Calculated properties

formula	space group	system	method	remark	result
rearranged form of bare monoclinic HfO2(001), then modified (O replaced by S: 11.4 per nm²)	-	recoil ejection of HfS from the surface, kick along the outward normal to the group HfS as a whole with ligands that it shared with its neighbours, which has 2 Hf-O, 4 Hf-S and 2 S-Hf bonds to the surface and whose Hf lies 1.36 Å below the highest atom, 1.06 nm² cell at 0 K, one trajectory after a recoil of 19.54 eV	r2SCAN molecular dynamics	-	sum of the sphere-projected local magnetic moments on the HfS at 106.32 fs 0.00 Bohr magnetons; sum of the sphere-projected local magnetic moments on the HfS at 127.17 fs 0.00 Bohr magnetons; sum of the sphere-projected local magnetic moments on the HfS at 151.03 fs 0.49 Bohr magnetons; sum of the sphere-projected local magnetic moments on the HfS at 178.03 fs 0.49 Bohr magnetons; sum of the sphere-projected local magnetic moments on the HfS at 211.03 fs 0.58 Bohr magnetons; sum of the sphere-projected local magnetic moments on the HfS at 253.03 fs 0.24 Bohr magnetons
bare (110) surface of GaAs	-	etch step NF3(g) → F (on 1 Ga) + NF2 (on 1 As) (NF3 breaking its N-F bond), computational cell spanning 1.35 nm² in the surface plane	RPBE//r2SCAN+rVV10	not checked against measurements	activation barrier relative to the adsorbed reactants 0.22 eV; transition state energy ETS referenced to the free reactants 0.42 eV; ΔE‡_rev 1.86 eV; overall activation barrier ΔE‡ (largest uphill difference between any state and a subsequent one) 0.42 eV
gaseous PH2(NEt2)	-	name: (diethylamino)phosphine	binary-encounter-Bethe (BEB) theory on Hartree-Fock orbitals with an ωB97M-V threshold	not checked against measurements	total electron-impact ionization cross section at 10 eV 0.638 Å²; total electron-impact ionization cross section at 12 eV 1.45 Å²; total electron-impact ionization cross section at 15 eV 2.95 Å²
Ru	P63/mmc	ordered alloy with Ir on 1 of 16 Ru sites, neutral Ru15Ir cell of symmetry P-6m2, in tension along [0001], other stresses relaxed	RPBE	not checked against measurements; earlier instabilities weren't tested; the pure host has one before its peak; too small to tell from the k-mesh's error	change in ideal tensile strength relative to the pure host -1.8 %
amorphous In2O3	-	O atom (bonded to 4 In; 3.11 Å from the defect) at interstitial H (charge -1; as H on metal; nearest metals In at 1.9 Å, In at 2.0 Å, In at 2.8 Å, In at 3.0 Å and In at 3.3 Å)	DFT-r2SCAN	not checked against measurements; a learned potential made the glass; usually not the lowest form at this charge; without the cell's charged background, about 0.2 eV higher per unit of positive charge; with the core hole its sign may differ	initial-state O 1s core-level binding energy shift relative to the O average in the defect-free film 0.60 eV; initial-state oxygen 1s core-electron binding energy minus that of the same atom without the defect 0.10 eV
amorphous In-Ga-Zn oxide (In:Ga:Zn = 5:1:6)	-	O atom (bonded to 1 In and 2 Zn; 3.20 Å from the defect) at an O vacancy with one H 3.7 Å away (charge -1; as H on metal; the missing O was bonded to 2 In and 2 Zn; the metals nearest to the vacant site are Zn at 1.8 Å, In at 2.0 Å, Zn at 2.3 Å, In at 2.7 Å and In at 3.4 Å)	DFT-r2SCAN	such values missed their lab check; a learned potential made the glass; it may ionize in a larger cell; metals trap two of the electrons, and in HSE06 such forms are almost never as stable as charge +1	¹⁷O C_Q -4.02 MHz; asymmetry ηQ of the quadrupole coupling tensor 0.78
polar orthorhombic ZrO2 (space group 29) with cation-site Ho at 6.25% and compensating O vacancies on 1.56% of the O sublattice	-	zero stress, single Zr30Ho2O63 SQS, homogeneous polarization switching via Pbcm, O ions crossing the cation planes	r2SCAN+rVV10	not checked against measurements	activation barrier for ferroelectric switching 132.4 meV per formula unit; energy of the switched state relative to the initial state, with the dopant sites unchanged 2.4 meV per formula unit; spontaneous polarisation along c, taken as half the switched charge 66.5 μC/cm²
a C vacancy near the interface of SiO2 on the polar faces of 4H-SiC (model 3)	-	0.7 Å into the 4H-SiC from interface 2, the C face, (000-1), of 4H-SiC against SiO2, at a site bonded to 4 Si	DFT-HSE06	one site in one model; a metastable level; the defect moves or rebonds away from this site; not converged with the cell's size; this method missed its lab check	trap energy ET − EV for the +2/+1 transition, with EV of 4H-SiC 2.83 eV; thermodynamic charge-transition level ε(+2/+1) below the conduction-band minimum of 4H-SiC 0.30 eV; +2/+1 CTL referenced to the VBM of amorphous SiO2 5.48 eV; EC − Et (+2/+1, a-SiO2) 2.00 eV
ordered Sc0.125Al0.875N	Cm, monoclinic	Pt interstitial (Pt_i), ordered alloy, chemical potentials referenced to the elemental phases	r2SCAN with HSE06 band edges	a lower state may be missing; not converged with the cell's size; not checked against measurements	formation energy with the Fermi level at midgap 5.31 eV; most stable charge state with the Fermi level at midgap 0.00 e
MgO (magnesium oxide)	-	Sc-N pair (ScMg–NO), most favourable atomic arrangement for each defect charge	DFT-r2SCAN	not checked against measurements	(1+/0) charge transition level above the VBM 0.81 eV; pressure derivative of the (+1/0) level position above the valence-band maximum -4 meV/GPa; pressure coefficient of EC − ε(+1/0) 66 meV/GPa
rutile titanium dioxide	P4_2/mnm, tetragonal	Os replacing Ti (OsTi), charge -1, spin 1/2, about C2h symmetry, nucleus: O with 2 Ti at 1.89 to 1.95 Å and 1 Os at 2.02 Å, 2.02 Å from the atom with the most spin, mean of 2 alike	r2SCAN on HSE06 geometries	in a test radical the isotropic part was over 25% off the all-electron value	a_iso(¹⁷O) -6.26 MHz; electron–nuclear dipolar coupling constant T for ¹⁷O (A∥ = A_iso + 2T) -6.70 MHz
O vacancy with added H near the Al2SiO5/GaN(0001) interface	-	interface 1, GaN (0001) (Ga face)/amorphous Al2SiO5, d = 0.8 Å into the Al2SiO5	TASK	one site in one model; the passivant doesn't stay bonded at the defect; the same calculation in HSE06 missed its lab check	+3/+1 CTL relative to the GaN VBM 1.27 eV
encounter complex in the gas-phase protolytic reaction of Ta(CH3)3Cl2 with PH3 yielding Ta(CH3)3(PH2)Cl and HCl	-	total electron spin 0	r2SCAN-D4//ωB97X-D3(BJ)	not checked against measurements	ΔH_298 with respect to the isolated reactants 1.5 kJ mol⁻¹
non-crystalline In–Ga–Zn oxide with [In]:[Ga]:[Zn] = 10:1:1	-	In atom (bonded to 6 O at 2.09 to 2.58 Å), pristine, quenched model 6	HSE06 on r2SCAN geometries	such values missed their lab check, which had only other elements; a learned potential made the glass	¹¹⁵In quadrupole coupling C_Q (eQV_zz/h) 300 MHz
zircon-type hafnium silicate	-	Si-F pair (SiHf–FO), charge 0, spin 1/2, about C1 symmetry, nucleus: F with 1 Si at 1.62 Å and 1 Hf at 2.43 Å, part of the defect, 2.78 Å from the atom with the most spin	DFT-HSE06	in a test radical the isotropic part was over 25% off the all-electron value	principal fluorine-19 hyperfine coupling closest to zero 222 MHz; principal fluorine-19 hyperfine coupling of intermediate magnitude 224 MHz; largest-magnitude principal value of the ¹⁹F hyperfine tensor 284 MHz; core-polarization contribution to the isotropic ¹⁹F hyperfine constant -7.83 MHz
the product complex of the gas-phase ligand exchange RhF6 + TiCl4 → RhClF5 + TiCl3F	-	quartet	ωB97M-V//ωB97X-D3(BJ)	not checked against measurements	ΔH_298 with respect to the isolated reactants -226.2 kJ mol⁻¹